Simulation summary

| Crystal | Case | Method | Smallest interatomic distance between non-bonded adsorbate H and surface F atoms [Å] |
|---|---|---|---|
| SiH(NMe2)3 adsorbed on α-cristobalite SiO2(101) with 4.9 F per nm² | non-dissociative adsorption, θ = 0.61 nm⁻² | r2SCAN+rVV10 | 2.48 |